[DFT (r2SCAN)] amorphous In-Ga-Zn oxide (In:Ga:Zn = 1:1:4), O atom (bonded to 1 In, 1 Ga and 1 Zn; 3.09 Å from the defect) at an O vacancy (charge 0; the missing O was bonded to 1 Ga and 2 Zn; nearest metals Zn at 1.5 Å, Ga at 1.6 Å, Zn at 1.8 Å, Zn at 3.4 Å and In at 3.6 Å) (remark: not checked against measurements; a learned potential made the glass; with the core hole its sign may differ): initial-state contribution to the O 1s binding energy shift from the average over O atoms in the defect-free film = -0.48 eV, ΔE_B(O 1s, initial state) with respect to the same site in the defect-free cell = -0.10 eV
[DFT (r2SCAN)] amorphous form of InGaZnO4, O atom (bonded to 2 Ga and 2 Zn; to 1 Ga and 2 Zn without the defect; 3.00 Å from the defect) at interstitial H (charge -1; as a hydroxyl; nearest metals Zn at 2.3 Å, Ga at 2.5 Å, Zn at 2.8 Å, Ga at 2.9 Å and Ga at 3.2 Å) (remark: not checked against measurements; a learned potential made the glass; it may ionize in a larger cell; metals trap two of the electrons, and in HSE06 such forms are almost never as stable as charge +1; includes a lasting rearrangement of the glass; without the cell's charged background, about 0.2 eV higher per unit of positive charge; with the core hole its sign may differ): initial-state contribution to the O 1s binding energy shift from the average over O atoms in the defect-free film = 0.61 eV, ΔE_B(O 1s, initial state) with respect to the same site in the defect-free cell = 0.24 eV
[DFT (r2SCAN)] amorphous InZnO_x (In/Zn = 1/1), O atom (bonded to 2 In and 1 Zn; 2.89 Å from the defect) at an O vacancy holding one H (charge +1; as H on metal; the missing O was bonded to 2 In and 1 Zn; nearest metals In at 2.0 Å, Zn at 2.1 Å, In at 2.2 Å, In at 3.1 Å and Zn at 3.7 Å) (remark: not checked against measurements; a learned potential made the glass; without the cell's charged background, about 0.2 eV higher per unit of positive charge; with the core hole its sign may differ): initial-state contribution to the O 1s binding energy shift from the average over O atoms in the defect-free film = -0.07 eV, ΔE_B(O 1s, initial state) with respect to the same site in the defect-free cell = 0.25 eV
[DFT (r2SCAN)] amorphous In-Ga-Zn oxide (In:Ga:Zn = 3:2:1), O atom (bonded to 3 In and 1 Ga; 3.71 Å from the defect) at interstitial H (charge -1; as a hydroxyl; nearest metals Zn at 2.6 Å, Ga at 2.6 Å, In at 2.8 Å, Ga at 2.9 Å and Zn at 3.3 Å) (remark: not checked against measurements; a learned potential made the glass; metals trap two of the electrons, and in HSE06 such forms are almost never as stable as charge +1; includes a lasting rearrangement of the glass; without the cell's charged background, about 0.2 eV higher per unit of positive charge; with the core hole its sign may differ): initial-state contribution to the O 1s binding energy shift from the average over O atoms in the defect-free film = 0.08 eV, ΔE_B(O 1s, initial state) with respect to the same site in the defect-free cell = 0.04 eV
[DFT (r2SCAN)] amorphous InGaO_x (In/Ga = 1/1), O atom (bonded to 1 In and 2 Ga; 3.46 Å from the defect) at an O vacancy holding one H (charge -1; as H on metal; the missing O was bonded to 3 In and 1 Ga; nearest metals Ga at 1.7 Å, In at 1.8 Å, In at 2.5 Å, Ga at 3.6 Å and Ga at 3.7 Å) (remark: not checked against measurements; a learned potential made the glass; metals trap two of the electrons, and in HSE06 such forms are almost never as stable as charge +1; without the cell's charged background, about 0.2 eV higher per unit of positive charge; with the core hole its sign may differ): initial-state contribution to the O 1s binding energy shift from the average over O atoms in the defect-free film = -0.18 eV, ΔE_B(O 1s, initial state) with respect to the same site in the defect-free cell = -0.17 eV
[DFT (r2SCAN)] amorphous GaZnO_x (Ga/Zn = 1/5), O atom (bonded to 1 Ga and 3 Zn; 3.85 Å from the defect) at an O vacancy (charge 0; the missing O was bonded to 1 Ga and 2 Zn; nearest metals Ga at 1.6 Å, Zn at 1.7 Å, Zn at 2.4 Å, Zn at 2.8 Å and Zn at 2.8 Å) (remark: not checked against measurements; a learned potential made the glass; with the core hole its sign may differ): initial-state contribution to the O 1s binding energy shift from the average over O atoms in the defect-free film = 0.40 eV, ΔE_B(O 1s, initial state) with respect to the same site in the defect-free cell = 0.01 eV
[DFT (r2SCAN)] a-In–Ga–Zn–O with cation ratio In:Ga:Zn = 5:1:3, O atom (bonded to 4 In; to 3 In and 1 Zn without the defect; 2.63 Å from the defect) at interstitial H (charge -1; as H on metal; nearest metals Zn at 1.7 Å, In at 1.9 Å, In at 2.9 Å, Zn at 3.1 Å and In at 3.5 Å) (remark: not checked against measurements; a learned potential made the glass; usually not the lowest form at this charge; includes a lasting rearrangement of the glass; without the cell's charged background, about 0.2 eV higher per unit of positive charge; with the core hole its sign may differ): initial-state contribution to the O 1s binding energy shift from the average over O atoms in the defect-free film = -0.10 eV, ΔE_B(O 1s, initial state) with respect to the same site in the defect-free cell = -0.29 eV
[DFT (r2SCAN)] a-In–Ga–Zn–O with cation ratio In:Ga:Zn = 2:1:1, O atom (bonded to 2 In and 1 Ga; 2.66 Å from the defect) at an O vacancy (charge 0; the missing O was bonded to 2 In and 2 Zn; nearest metals Zn at 1.6 Å, Zn at 1.9 Å, In at 2.1 Å, In at 2.5 Å and Ga at 3.4 Å) (remark: not checked against measurements; a learned potential made the glass; with the core hole its sign may differ): initial-state contribution to the O 1s binding energy shift from the average over O atoms in the defect-free film = 0.27 eV, ΔE_B(O 1s, initial state) with respect to the same site in the defect-free cell = 0.27 eV
[DFT (r2SCAN)] a-In–Ga–Zn–O with cation ratio In:Ga:Zn = 4:2:3, O atom (bonded to 1 In and 2 Zn; 3.69 Å from the defect) at an O vacancy holding one H (charge -1; as H on metal; the missing O was bonded to 3 In; nearest metals In at 1.7 Å, In at 2.1 Å, In at 2.3 Å, Ga at 3.0 Å and Zn at 3.1 Å) (remark: not checked against measurements; a learned potential made the glass; it may ionize in a larger cell; metals trap two of the electrons, and in HSE06 such forms are almost never as stable as charge +1; without the cell's charged background, about 0.2 eV higher per unit of positive charge; with the core hole its sign may differ): initial-state contribution to the O 1s binding energy shift from the average over O atoms in the defect-free film = -0.62 eV, ΔE_B(O 1s, initial state) with respect to the same site in the defect-free cell = -0.43 eV
[DFT (r2SCAN)] amorphous Ga-Zn oxide (Ga:Zn = 5:1), O atom (bonded to 3 Ga; 2.62 Å from the defect) at interstitial H (charge -1; as a hydroxyl; nearest metals Ga at 2.3 Å, Zn at 2.8 Å, Ga at 3.0 Å, Ga at 3.1 Å and Ga at 3.1 Å) (remark: not checked against measurements; a learned potential made the glass; metals trap two of the electrons, and in HSE06 such forms are almost never as stable as charge +1; without the cell's charged background, about 0.2 eV higher per unit of positive charge; with the core hole its sign may differ): initial-state contribution to the O 1s binding energy shift from the average over O atoms in the defect-free film = -0.04 eV, ΔE_B(O 1s, initial state) with respect to the same site in the defect-free cell = -0.08 eV
[DFT (r2SCAN)] amorphous GaZnO_x (Ga/Zn = 1/2), O atom (bonded to 2 Ga and 2 Zn; 3.13 Å from the defect) at interstitial H (charge -1; as H on metal; nearest metals Ga at 1.5 Å, Zn at 2.2 Å, Zn at 2.3 Å, Zn at 2.9 Å and Zn at 3.4 Å) (remark: not checked against measurements; a learned potential made the glass; usually not the lowest form at this charge; without the cell's charged background, about 0.2 eV higher per unit of positive charge; with the core hole its sign may differ): initial-state contribution to the O 1s binding energy shift from the average over O atoms in the defect-free film = 0.76 eV, ΔE_B(O 1s, initial state) with respect to the same site in the defect-free cell = 0.12 eV
[DFT (r2SCAN)] amorphous InZnO_x (In/Zn = 2/1), O atom (bonded to 2 In and 2 Zn; 3.43 Å from the defect) at an O vacancy holding two H (charge +2; as one H on metal and a hydroxyl; the missing O was bonded to 2 In and 2 Zn; nearest metals In at 2.0 Å, Zn at 2.1 Å, In at 2.7 Å, Zn at 3.3 Å and Zn at 3.4 Å) (remark: not checked against measurements; a learned potential made the glass; without the cell's charged background, about 0.2 eV higher per unit of positive charge; with the core hole its sign may differ): initial-state contribution to the O 1s binding energy shift from the average over O atoms in the defect-free film = -0.01 eV, ΔE_B(O 1s, initial state) with respect to the same site in the defect-free cell = 0.14 eV
[DFT (r2SCAN)] amorphous form of Ga2O3, O atom (neighbours Ga at 1.88 Å (which has 5 O), Ga at 1.89 Å (5 O), Ga at 1.91 Å (5 O)), defect-free, quenched sample 4 (remark: not checked against measurements; a learned potential made the glass): initial-state contribution to the O 1s binding energy shift from the average over O atoms in the defect-free film = -0.03 eV
[DFT (r2SCAN)] a-In–Ga–Zn–O with cation ratio In:Ga:Zn = 1:3:2, O atom (bonded to 1 Ga and 2 Zn; 2.77 Å from the defect) at an O vacancy holding two H (charge 0; as two H on metals; the missing O was bonded to 2 Ga and 1 Zn; nearest metals Ga at 1.9 Å, Ga at 2.0 Å, Zn at 2.2 Å, Ga at 3.1 Å and Ga at 3.2 Å) (remark: not checked against measurements; a learned potential made the glass; with the core hole its sign may differ): initial-state contribution to the O 1s binding energy shift from the average over O atoms in the defect-free film = -0.38 eV, ΔE_B(O 1s, initial state) with respect to the same site in the defect-free cell = -0.15 eV
[DFT (r2SCAN)] amorphous In-Ga-Zn oxide (In:Ga:Zn = 3:1:2), O atom (bonded to 3 In; 2.88 Å from the defect) at an O vacancy (charge 0; the missing O was bonded to 2 In, 1 Ga and 1 Zn; nearest metals Ga at 1.5 Å, In at 1.9 Å, Zn at 2.0 Å, In at 2.6 Å and Ga at 3.0 Å) (remark: not checked against measurements; a learned potential made the glass; with the core hole its sign may differ): initial-state contribution to the O 1s binding energy shift from the average over O atoms in the defect-free film = -0.24 eV, ΔE_B(O 1s, initial state) with respect to the same site in the defect-free cell = 0.11 eV
[DFT (r2SCAN)] amorphous In-Ga-Zn oxide (In:Ga:Zn = 2:1:2), O atom (neighbours Zn at 2.03 Å (which has 4 O), In at 2.09 Å (5 O), In at 2.12 Å (5 O), In at 2.34 Å (6 O); 2.43 Å from the defect) at an O vacancy (charge +2; the missing O was bonded to 2 In and 2 Zn; nearest metals In at 2.4 Å, Zn at 2.7 Å, In at 2.8 Å, Zn at 3.2 Å and In at 3.6 Å) (remark: not checked against measurements; a learned potential made the glass; includes a lasting rearrangement of the glass; without the cell's charged background, about 0.2 eV higher per unit of positive charge; with the core hole its sign may differ): initial-state contribution to the O 1s binding energy shift from the average over O atoms in the defect-free film = 0.60 eV, ΔE_B(O 1s, initial state) with respect to the same site in the defect-free cell = 0.51 eV
[DFT (r2SCAN)] amorphous In-Ga-Zn oxide (In:Ga:Zn = 10:1:1), O atom (bonded to 3 In and 1 Zn; 3.69 Å from the defect) at an O vacancy holding one H (charge -1; as H on metal; the missing O was bonded to 3 In and 1 Zn; nearest metals In at 1.7 Å, In at 2.0 Å, In at 2.3 Å, In at 3.5 Å and In at 3.9 Å) (remark: not checked against measurements; a learned potential made the glass; it may ionize in a larger cell; metals trap two of the electrons, and in HSE06 such forms are almost never as stable as charge +1; without the cell's charged background, about 0.2 eV higher per unit of positive charge; with the core hole its sign may differ): initial-state contribution to the O 1s binding energy shift from the average over O atoms in the defect-free film = 0.28 eV, ΔE_B(O 1s, initial state) with respect to the same site in the defect-free cell = 0.10 eV
[DFT (r2SCAN)] amorphous InZnO_x (In/Zn = 5/1), O atom (bonded to 2 In and 1 Zn; 3.96 Å from the defect) at interstitial H (charge +1; as a hydroxyl; nearest metals In at 2.5 Å, In at 2.6 Å, In at 2.7 Å, In at 2.9 Å and In at 3.0 Å) (remark: not checked against measurements; a learned potential made the glass; without the cell's charged background, about 0.2 eV higher per unit of positive charge; with the core hole its sign may differ): initial-state contribution to the O 1s binding energy shift from the average over O atoms in the defect-free film = -0.72 eV, ΔE_B(O 1s, initial state) with respect to the same site in the defect-free cell = -0.07 eV
[DFT (r2SCAN)] a-In–Ga–Zn–O with cation ratio In:Ga:Zn = 1:3:6, O atom (neighbours Ga at 1.87 Å (which has 4 O), Zn at 1.96 Å (4 O), In at 2.17 Å (6 O), Zn at 2.24 Å (5 O)), defect-free, quenched sample 3 (remark: not checked against measurements; a learned potential made the glass): initial-state contribution to the O 1s binding energy shift from the average over O atoms in the defect-free film = 0.09 eV
[DFT (r2SCAN)] a-In–Ga–Zn–O with cation ratio In:Ga:Zn = 3:1:1, O atom (bonded to 3 In; to 4 In without the defect; 3.96 Å from the defect) at interstitial H (charge -1; as a hydroxyl; nearest metals Ga at 2.3 Å, In at 2.5 Å, In at 2.5 Å, In at 2.8 Å and Ga at 2.9 Å) (remark: not checked against measurements; a learned potential made the glass; it may ionize in a larger cell; metals trap two of the electrons, and in HSE06 such forms are almost never as stable as charge +1; includes a lasting rearrangement of the glass; without the cell's charged background, about 0.2 eV higher per unit of positive charge; with the core hole its sign may differ): initial-state contribution to the O 1s binding energy shift from the average over O atoms in the defect-free film = -0.48 eV, ΔE_B(O 1s, initial state) with respect to the same site in the defect-free cell = -0.12 eV
[DFT (r2SCAN)] a-In–Ga–Zn–O with cation ratio In:Ga:Zn = 1:1:2, O atom (bonded to 1 In, 1 Ga and 1 Zn; to 1 In, 1 Ga and 2 Zn without the defect; 3.14 Å from the defect) at interstitial H (charge +1; as a hydroxyl; nearest metals Zn at 2.2 Å, Zn at 2.5 Å, Zn at 2.5 Å, In at 2.7 Å and Zn at 3.1 Å) (remark: not checked against measurements; a learned potential made the glass; without the cell's charged background, about 0.2 eV higher per unit of positive charge; with the core hole its sign may differ): initial-state contribution to the O 1s binding energy shift from the average over O atoms in the defect-free film = -0.64 eV, ΔE_B(O 1s, initial state) with respect to the same site in the defect-free cell = -0.07 eV
[DFT (r2SCAN)] amorphous In-Ga-Zn oxide (In:Ga:Zn = 2:3:1), O atom (bonded to 1 In and 2 Ga; 1.64 Å from the defect) at interstitial H (charge -1; as a hydroxyl; nearest metals Ga at 2.5 Å, In at 2.5 Å, Ga at 2.6 Å, Ga at 3.0 Å and Ga at 3.0 Å) (remark: not checked against measurements; a learned potential made the glass; it may ionize in a larger cell; metals trap two of the electrons, and in HSE06 such forms are almost never as stable as charge +1; without the cell's charged background, about 0.2 eV higher per unit of positive charge; with the core hole its sign may differ): initial-state contribution to the O 1s binding energy shift from the average over O atoms in the defect-free film = -0.10 eV, ΔE_B(O 1s, initial state) with respect to the same site in the defect-free cell = -0.17 eV
[DFT (r2SCAN)] a-In–Ga–Zn–O with cation ratio In:Ga:Zn = 1:2:1, O atom (of a hydroxyl; neighbours Zn at 1.91 Å (which has 5 O), Ga at 2.02 Å (5 O); H at 0.967 Å; 0.97 Å from the defect) at interstitial H (charge -1; as a hydroxyl; nearest metals Zn at 2.3 Å, Ga at 2.4 Å, Zn at 2.9 Å, In at 2.9 Å and Ga at 3.0 Å) (remark: not checked against measurements; a learned potential made the glass; metals trap two of the electrons, and in HSE06 such forms are almost never as stable as charge +1; includes a lasting rearrangement of the glass; without the cell's charged background, about 0.2 eV higher per unit of positive charge; with the core hole its sign may differ): initial-state contribution to the O 1s binding energy shift from the average over O atoms in the defect-free film = 0.28 eV, ΔE_B(O 1s, initial state) with respect to the same site in the defect-free cell = 0.43 eV